Calculated properties

cubic RuAl (110) on an orthorhombic MoO₃ (100) substrate
functional: r2SCAN+rVV10
remark: this method failed a lab check: work of separation
work of separation: 1.39 J/m²

P63/mmc CrSb(0001) on I4/mcm Ir3Si(110)
functional: r2SCAN+rVV10
work of separation: 4.02 J/m²
shortest distance across: 2.35 Å
contact potential: -1.81 eV

rhombohedral NaYS₂ (0001) deposited on cubic BaS (100), fit 2
functional: r2SCAN+rVV10 with HSE06 band edges
valence offset (film less substrate): 0.0746 eV
conduction offset (film less substrate): 0.191 eV

cubic NdZn (100) on a tetragonal BaTiO₃ (100) substrate
functional: r2SCAN+rVV10
remark: this method failed a lab check: work of separation
work of separation: 2.98 J/m²

hexagonal Hf₂S (0001) deposited on cubic Y₂O₃ (110)
functional: r2SCAN+rVV10 with HSE06 band edges
remark: this method failed a lab check: a barrier's change between two metals on one substrate
electron barrier: 0.876 eV
hole barrier: 4.80 eV

P63/mmc Ti3SiC2(0001) on P21/c La2SiO5(010)
functional: r2SCAN+rVV10
shortest distance across: 1.95 Å
interface dipole: 2.99 eV

Ge0.875Sn0.125/Si0.625Ge0.375 on Ge0.9Sn0.1(001)
functional: HSE06 + spin-orbit coupling
electron barrier from the first layer into the second: -0.315 eV
hole barrier from the first layer into the second: 0.365 eV
calculated first layer's gap: 0.280 eV
calculated second layer's gap: 0.330 eV

orthorhombic Si₂CN₄ (100) on an orthorhombic GeAsSe (001) substrate
functional: r2SCAN+rVV10
work of separation: 0.277 J/m²
shortest distance across: 1.87 Å
interface dipole: 0.363 eV

hexagonal Mg (0001) on a cubic NiAl (110) substrate
functional: r2SCAN+rVV10
work of separation: 2.00 J/m²
shortest distance across: 2.49 Å
contact potential: -1.02 eV

Pmc21 AlInN2(010) [wurtzite (10-10)] on I4/mmm Bi2O2Se(112), fit 2
functional: r2SCAN+rVV10
work of separation: 1.74 J/m²
shortest distance across: 2.29 Å
interface dipole: -0.241 eV

Pbcn W2C(101) on I4/mmm La2O2Te(101)
functional: r2SCAN+rVV10
remark: this method failed a lab check: work of separation
work of separation: 1.90 J/m²

cubic SrO (100) on a cubic ZnS (110) substrate
functional: r2SCAN+rVV10
work of separation: 0.746 J/m²
shortest distance across: 1.97 Å
interface dipole: -2.34 eV

SnSe (010) [Cmcm] on a tetragonal SnO₂ (110) substrate, fit 3
functional: r2SCAN+rVV10
work of separation: 0.832 J/m²
shortest distance across: 2.23 Å
interface dipole: -1.46 eV

Fm-3m CaS(100) on Fm-3m BaO(100)
functional: r2SCAN+rVV10 with HSE06 band edges
valence offset (film less substrate): 1.05 eV
conduction offset (film less substrate): 1.22 eV

cubic Pt (100) on a monoclinic AlGa₃N₄ (010) [wurtzite (11-20)] substrate
functional: r2SCAN+rVV10
shortest distance across: 2.09 Å
interface dipole: 0.986 eV

trigonal BaZnO₂ (011̄2) deposited on cubic BaSnO₃ (100), fit 2
functional: r2SCAN+rVV10 with HSE06 band edges
valence offset (film less substrate): 0.0754 eV
conduction offset (film less substrate): 1.47 eV